Calculated properties

1. H-Si(100) surface (2×1, 1 H on each dimer atom), etch step (*Si)2(*SiH)Si• + ClF3(g) → (*Si)2(*SiH)SiF + ClF2(g) (the dangling bond taking F from ClF3), 1.18 nm² supercell: r2SCAN+rVV10 (remark: a structure isn't fully relaxed) Δμ per cell along the outward normal (final minus initial surface, any gaseous product removed) -0.12 e Å
2. unterminated a-InGaZnO₄ slab, etch step (*Br)(*OH)GaBr2 → the surface without it + GaBr3(g) (GaBr3 leaving; once the site has reacted with 3 HBr), 1.16 nm² slab cell, reaction at the Ga with starting bonds of 1.93 Å to O and 2.28, 2.28 and 2.39 Å to Br, of which the 1.93 Å one is cleaved: r2SCAN+rVV10 (remark: it's only for a move to another site; one patch of a glass that a learned potential made; the saddle may be that of another motion) outward dipole moment of the cell at the TS relative to the unreacted surface 0.10 e Å